{"compound": "reaction Rh(CH2CHCHCH2)(Cp)* → Rh(Cp)* + CH2CHCHCH2* on Rh(111) precovered with 1.9 (Cp) per nm²", "system": "1.57 nm² cell", "method": "r2SCAN+rVV10//rev-vdW-DF2", "remark": "the same calculation in rev-vdW-DF2 missed its lab check on clean surfaces' barriers; the barrier may be too high, as the path starts above the reactants' lowest state; DFT didn't follow the whole path; the slab's lower magnetic state isn't used", "transition-state energy referenced to the vapour-phase reactant [eV]": -0.80}
{"compound": "reaction Ir(CH2CHCHCH2)(Cp)* → Ir(cyclo[CCHCHCHCH])(CH2CHCHCH2)* + H* on Ir(111) precovered with 5.6 NH per nm²", "system": "1.61 nm² cell", "method": "RPBE//rev-vdW-DF2", "remark": "the layer has a lower arrangement that the search missed; counts from the reactant's rearranged layer; the top may be too high, as its layer is in a higher form than the reactant's; the search may have missed a lower arrangement of the layer; any barrier to entering the layer is left out", "transition-state energy referenced to the vapour-phase reactant [eV]": 1.36}
{"compound": "reaction Sc(Me-amd)3* → Sc(CH3NC(CH3)NCH2)(Me-amd)2* + H* on Al/Sc-terminated Al3Sc(111) precovered with 6.9 CH3 per nm²", "system": "2.03 nm² cell, Me-amd: N,N'-dimethylacetamidinate", "method": "RPBE//rev-vdW-DF2", "transition-state energy referenced to the vapour-phase reactant [eV]": 2.73}
{"compound": "AlI3* dissociation into AlI2* and I* on Al-terminated Al3Ti(110) with 17.9 preadsorbed Ti atoms per nm²", "system": "1.4 nm² cell", "method": "optB88-vdW//rev-vdW-DF2", "remark": "the same calculation in rev-vdW-DF2 missed its lab check on clean surfaces' barriers; the surface itself rearranges; the program warned about an electronic state; the saddle is mainly another motion than the bond's breaking; further bonds break past the saddle", "transition-state energy referenced to the vapour-phase reactant [eV]": -4.38}